Computed values

Crystal; Space group; Case; Functional; Remark; Result
reaction CpH* → (Cp)* + H* on Ni-terminated δ-Ni2Si(100) (axes b < a < c) precovered with 15.3 Si per nm²; -; slab cell with a surface area of 1.05 nm²; harmonic transition-state theory on rev-vdW-DF2; "this method missed its lab check on clean surfaces' barriers; the surface itself rearranges"; log10 of the reverse rate constant in s⁻¹ at 300 °C, per site at unit coverages 5.5
a-SiO2 surface at a coverage of 4.1 OH/nm²; -; band of the O-H stretch of hydrogen-bonded OH bonded to Ru and Si (one mode per cell) at the reacting site before the step O-H* + O-Ru(C5H5)* → (O)2Ru* + CpH (earlier: RuCp2 binds at O-H and loses Cp as CpH), 1.5 nm² per periodic cell; GGA-PBEsol; "not checked against measurements; one small patch, and a learned potential made the glass; rough, from few k-points"; infrared band strength per cell, summed over the two in-plane axes 1100 km/mol
cubic Al8SbAs7; F-43m; Ag-for-Al substitution, ordered alloy, 16e, As×4 at 2.48 Å on average, optimal growth conditions for the defect, Δμ_Ag = 0 eV, Δμ_Al = -0.54 eV (elemental reference); r2SCAN with HSE06 band edges + a polaron self-interaction correction; not checked against measurements; "formation energy (charge -1, Fermi level at VBM) 2.93 eV; formation energy ΔEf with the Fermi level at the center of the bandgap 2.11 eV"
amorphous indium gallium zinc oxide with an atomic ratio of In:Ga:Zn = 1:4:1; -; "O atom (bonded to 3 Ga; 2.57 Å from the defect) at an O vacancy holding two H (charge +2; as one H on metal and a hydroxyl; the missing O was bonded to 1 In, 1 Ga and 1 Zn; nearest metals Ga at 2.1 Å, Zn at 2.2 Å, In at 2.7 Å, Ga at 2.8 Å and Zn at 3.1 Å)"; HSE06 on r2SCAN geometries; "such values missed their lab check; a learned potential made the glass"; C_Q(¹⁷O) 4.51 MHz
cubic tantalum nitride; Fm-3m; unsupported (100) film with a thickness of 1.76 nm, made, 8-layer slab at 300 K, current in the [011] direction, from site projections within atomic spheres; r²SCAN; -; "fraction of the ballistic conductance carried by layer 7 from the top (Ta/N) 14.1 %; fraction of the ballistic conductance carried by layer 8 from the top (Ta/N) 13.6 %"
Pd; Fm-3m; P trapped at a vacancy, P next to 8 Pd, including the vacancy's formation, P taken from PH3 with release of H2; r2SCAN+rVV10 on rescaled r2SCAN geometries; "not checked against measurements; run without spin, though r2SCAN would give the crystal moments"; "solution energy without ZPE correction -1.15 eV; ΔE_sol (with r2SCAN ZPE correction) -1.36 eV"
HZO; Pc; Y-for-Zr substitution adjacent to an Y-for-Hf substitution, ordered alloy, lowest-energy configuration for each charge state; r²SCAN; "the pair may not be bound; its two charges lie on unlike sites or axes; not checked against measurements"; "(0/−2) defect level above the top of the valence band 0.06 eV; ∂(ε(0/-2) − E_VBM)/∂P -10 meV/GPa; pressure dependence of the (0/-2) level depth below EC, d(EC − ET)/dP 23 meV/GPa"
(110) superlattice composed of the perovskites BaTiO3 and BaZrO3; -; 1/1 cation-plane stacking, stress-free, P4mm, pseudocubic a ≤ b; GGA-PBEsol; "the same calculation in r2SCAN+rVV10 missed its lab check; the cell is polar, so this may be a frozen ferroelectric's response"; "frequency of the a-polarised soft phonon 134 1/cm; ω_soft (E ∥ b) 134 1/cm; c-axis soft-mode frequency 127 1/cm; soft-mode fraction of the ionic dielectric tensor component ε_ion,aa 0.41; Δε_soft/ε_ion along b 0.41; soft-mode dielectric strength normalised to the sum over all polar phonons (E ∥ c) 0.51"
single Y adatom on uncoated GaN(10-10); -; -; transition-state theory on rev-vdW-DF2 with r2SCAN+rVV10's prefactor; "the same calculation in r2SCAN+rVV10 missed its lab check on barriers; the adatom is metastable, as it's lower once it enters or rearranges the surface"; "rate constant k_hop(25 °C) per path, easiest direction 0.0037 s⁻¹; rate constant k_hop(100 °C) per path, easiest direction 4.1 s⁻¹; rate constant k_hop(250 °C) per path, easiest direction 12000 s⁻¹; rate constant k_hop(400 °C) per path, easiest direction 1e+06 s⁻¹"
cubic diamond (carbon); -; Mg-vacancy complex, charge +1, spin 3/2, about C2h symmetry, nucleus: C with 4 C at 1.54 to 1.56 Å, 4.46 Å from the atom with the most spin, mean of 8 alike; HSE; "a state with opposed spins is lower; the ground state is unsure"; "isotropic ¹³C hyperfine coupling constant 5.40 MHz; ¹³C anisotropic hyperfine parameter b (A∥ = a + 2b) 0.89 MHz; N↑ − N↓ in the atom's Voronoi cell 0.018 electrons; s-orbital spin population in the atom's PAW sphere 0.003 electrons; p-orbital spin population in the atom's PAW sphere 0.011 electrons"
the reaction CH3CO* → CH2CO* + H* on Pt(111); -; -; RPBE//rev-vdW-DF2; not checked against measurements; reaction energy relative to isolated adsorbed species, without coadsorbate interactions 0.08 eV
rearranged bare β-Si3N4(0001) after 3-for-1 replacement of nitrogen by bromine (1.3 N replaced per nm²); -; 1.50 nm² slab cell; rev-vdW-DF2//r2SCAN+rVV10; a rebuilt layer, which a real surface needn't reach; shift of the vacuum level from the unmodified surface, relative to the potential deep in the slab 0.16 eV